Simulation summary

We ran HSE on LaRbSe2 in R-3m, #166 and found that its calculated direct band gap is 3.43 eV.

When CdCs2S2 in Ibam, #72 is calculated with HSE, the calculated direct band gap is 3.44 eV.

We ran GGA-PBE on Pa2O5 in C2/c, #15 and found that its calculated direct band gap is 2.93 eV.

When ordered Cs0.25K0.75S in P-3m1, #164 is calculated with HSE, the calculated direct band gap is 2.57 eV.

When ThBrF3 in Pnma is calculated with HSE, the calculated direct band gap is 5.13 eV.

We ran r²SCAN on TiZnPr2O6 in R-3, #148 (remark: 4f levels left out) and found that its calculated direct band gap is 3.48 eV.

We ran rev-vdW-DF2 on scheelite-type WCaO4 and found that its calculated direct band gap is 4.04 eV.

When LiBa4Cu3O6 in Im-3m is calculated with r²SCAN, the calculated direct band gap is 1.71 eV.

When Mg2SiS4 in Fd-3m, #227 is calculated with HSE, the calculated direct band gap is 2.24 eV.

We ran HSE on ThDyAsS2 in Pnma, #62 (remark: 4f levels left out) and found that its calculated direct band gap is 0.29 eV.

We ran HSE on InScO3 in R3c, #161 and found that its calculated direct band gap is 4.44 eV.

When Cu2BaO2 in I4_1/amd, #141 is calculated with HSE, the calculated direct band gap is 2.60 eV.

When O3-NaScO2 in R-3m is calculated with HSE, the calculated direct band gap is 6.54 eV.

When ScCs3ICl5 in C2/c, #15 is calculated with HSE, the calculated direct band gap is 4.34 eV.

When Ca4Li2O5 in P-3m1, #164 is calculated with r²SCAN, the calculated direct band gap is 4.85 eV.

We ran HSE on ThTeF2 in R3m, #160 and found that its calculated direct band gap is 3.10 eV.